{"formula": "Ra2CdBi2", "sg": "Ibam", "xc": "hybrid DFT (HSE06)", "computed maximum gap around the Fermi energy [eV]": 0.534, "computed ε(lowest unoccupied) − ε(highest occupied) [eV]": 0.534}
{"formula": "layered hexagonal MgMoN2", "xc": "hybrid DFT (HSE06)", "computed maximum gap around the Fermi energy [eV]": 1.215, "computed ε(lowest unoccupied) − ε(highest occupied) [eV]": 1.215}
{"formula": "monoclinic CdZn7S6Te2", "sg": "Cm", "xc": "hybrid DFT (HSE06)", "computed maximum gap around the Fermi energy [eV]": 1.732, "computed ε(lowest unoccupied) − ε(highest occupied) [eV]": 1.732}
{"formula": "orthorhombic AgTe3I", "sg": "Pmna", "case": "Sb at the Te position (3-fold site), sublattice concentration 1/24", "xc": "r2SCAN+D3(BJ)-ATM", "computed maximum gap around the Fermi energy [eV]": 0.909, "computed ε(lowest unoccupied) − ε(highest occupied) [eV]": 0.000}
{"formula": "rhombohedral Rb4SeTe", "sg": "R-3m", "case": "neutral Se vacancy, 24-atom simulation cell", "xc": "hybrid DFT (HSE06)", "computed maximum gap around the Fermi energy [eV]": 1.746, "computed ε(lowest unoccupied) − ε(highest occupied) [eV]": 0.759}
{"formula": "monoclinic Cs8SeCl5Br2", "sg": "C2/m", "case": "short dopant–dopant distance", "xc": "hybrid DFT (HSE06)", "computed maximum gap around the Fermi energy [eV]": 2.446, "computed ε(lowest unoccupied) − ε(highest occupied) [eV]": 1.384, "net spin magnetization integrated over the cell [Bohr magnetons]": 2, "largest local spin magnetic moment μ_spin [Bohr magnetons]": 0.878, "binding energy Eb of the defect pair (negative for attraction) [eV]": -0.037}
{"formula": "ZnAl2O4 spinel", "sg": "Fd-3m", "case": "Be at the Zn position, sublattice concentration 1/8", "xc": "M06-SX", "computed maximum gap around the Fermi energy [eV]": 6.715, "computed ε(lowest unoccupied) − ε(highest occupied) [eV]": 6.715}
{"formula": "rhombohedral Na2AgTlCl6", "sg": "R3", "xc": "MVS", "computed maximum gap around the Fermi energy [eV]": 2.754, "computed ε(lowest unoccupied) − ε(highest occupied) [eV]": 1.721}